Computed values

CoSi2, (553) surface, fluorite structure, unreconstructed, terrace ending in a whole Si-Co-Si layer, vicinal to (111), lowest-energy edge termination in PBEsol at midway chemical potentials, whose least coordinated atom is Co with 6 neighbours, stoichiometric
functional: PBEsol
remark: not checked against measurements
surface energy: 1.90 J/m²

diamond cubic silicon, Co in an interstitial position, charge +1, spin 1, about Td symmetry, nucleus: Co with 10 Si at 2.42 to 2.74 Å, part of the defect and with the most spin
functional: PBEsol on HSE06 geometries
local spin population from Voronoi analysis: 1.300 electrons

amorphous SiO2 with 4.1 OH per nm², (1-ethyl-1,4-cyclohexadiene)(ethylbenzene)ruthenium adsorbed on a full inhibitor layer of butylphosphonic acid (bound by BuPO3H2 + OH* → PC4H10O3* + H2O; 3.4 per nm²), 1.45 nm² cell, gas at 10 Pa
functional: transition-state theory on r2SCAN+rVV10
remark: not checked against measurements; one patch of a glass that a learned potential made; the slab has a lower form; with estimated vibrations
common logarithm of the fraction of sites occupied by the intact molecule at equilibrium at 250 °C, disregarding reactions: -8.0

InGaZnO4 in the amorphous state, O atom (bonded to 3 In; 2.71 Å from the defect) at an O vacancy (charge 0; the missing O was bonded to 3 In and 1 Ga; nearest metals Ga at 1.8 Å, In at 2.0 Å, In at 2.3 Å, In at 2.6 Å and Ga at 3.6 Å)
functional: r²SCAN
remark: not checked against measurements; a learned potential made the glass; it may ionize in a larger cell; with the core hole its sign may differ
initial-state O 1s core-level binding energy shift relative to the O average in the defect-free film: -0.05 eV
O 1s BE shift (initial state only, same atom, defective minus pristine): 0.23 eV

gas-phase reaction SiMe3(iPr) → SiMe3 + iPr
functional: a collision-limit estimate on CCSD(T)//PBE0-D3(BJ)
remark: not checked against measurements
common logarithm of an upper bound on the high-pressure-limit rate constant in s⁻¹ at 200 °C: -19.3
common logarithm of an upper bound on the high-pressure-limit rate constant in s⁻¹ at 300 °C: -12.5
common logarithm of an upper bound on the high-pressure-limit rate constant in s⁻¹ at 400 °C: -7.7

MgO:Be (rock salt, 2 Be_Mg in 16 f.u.), one quasi-random cell, (111) film at +1% biaxial strain, space group P1, pseudocubic axes a ≤ b ≤ c, single domain at 0 K and fixed strain
functional: PBEsol
remark: the same calculation in r2SCAN+rVV10 missed its lab check; r2SCAN+rVV10 misses the rise in permittivity seen in real (Be,Mg)O films
smallest principal static dielectric constant εs,min: 10.0
intermediate principal static dielectric constant: 10.6
largest principal zero-frequency dielectric constant: 11.2

wurtzite GaN alloyed with Fe at 8.33% of the cation sites, zero pressure, one Ga44Fe4N48 SQS
functional: r²SCAN
remark: the same calculation in r2SCAN+rVV10 missed its lab check
ion-clamped dielectric constant perpendicular to c: 5.74
ε∞ parallel to c: 5.92

(-131) twin boundary in the monoclinic phase of HfO2
functional: r²SCAN
remark: from thin grains and few k-points, so it can be tenths of an eV off
highest occupied level minus bulk valence band maximum: -0.03 eV
lowest unoccupied level relative to the bulk conduction band minimum: 0.08 eV

a vacancy of O at the 180° domain wall on (10-10) in wurtzite ZnO, the zigzag inversion boundary IDB*, charge 0, one defect per 101 Å² of wall
functional: LDA on r2SCAN+rVV10 geometries
remark: not checked against measurements
defect–domain-wall binding energy (positive = attractive): 0.102 eV
unsigned energy difference of the defect between the two domains: 0.001 eV

aniline adsorbed on Ru(0001), with a quarter layer of O in hcp hollows (2×2), coverage 0.99 per nm², intact
functional: rev-vdW-DF2
d_min(N_ads-Ru_surf): 2.25 angstrom

the reaction Ti(NH)Br* → TiNBr* + H* on N/Ti-terminated TiN(100)
functional: RPBE//rev-vdW-DF2
remark: this method puts whole depositions too far uphill
energy of reaction with all species adsorbed separately: 0.86 eV

Ge(100)-(2×1), with one H on each dimer atom, reaction Ge-H* + Ge2H6 → Ge-GeH2(GeH3)* + H2, 1.28 nm² cell
functional: HSE06-D3(BJ)//r2SCAN+rVV10
remark: r2SCAN+rVV10 missed its lab check on barriers; a lower path may exist
reaction barrier from the adsorbed state: 1.77 eV
ΔE‡ relative to the separated reactants: 1.19 eV

β-Si3N4(0001) (6.0 OH/nm², 6.0 NH/nm²), ordered monolayer of the aminosilane C6H17NSi (O-H* + R-SiMe2(NMe2) → O-SiMe2R* + HNMe2, R = ethyl), areal density 2 nm⁻², 1-molecule supercell
functional: rev-vdW-DF2
remark: this kind of calculation missed its lab check; such changes were mostly too negative
work function change upon coating (vacuum level shift, no band bending): -1.13 eV

product complex in the MoI3 + SiH3I abstraction channel of the gas-phase MoI4 + SiH3 reaction, multiplicity = 4
functional: PW6B95-D3(BJ)//ωB97X-D3(BJ)
remark: not checked against measurements
298 K enthalpy referenced to the isolated reactants: -119.7 kJ/mol

N(CH3)2/MoSi2(112) adsorption system (tetragonal phase, Si-terminated, 14.5 Si/nm² preadsorbed), slab cell with a surface area of 1.24 nm²
functional: optB88-vdW//rev-vdW-DF2
remark: the same calculation in rev-vdW-DF2 missed its lab check on clean surfaces; the layer is metastable
formation energy relative to CH4(g), NH3(g) and H2(g): 0.49 eV
change in adsorbate binding energy from the clean surface (positive = weakened, negative = strengthened): -0.05 eV

monoclinic HfO2, space group P21/c, with Lu on 3.12% and Ta on 3.12% of cation sites, zero pressure, one Hf30LuTaO64 SQS
functional: r2SCAN+rVV10
remark: not checked against measurements
average high-frequency dielectric constant ε∞: 4.60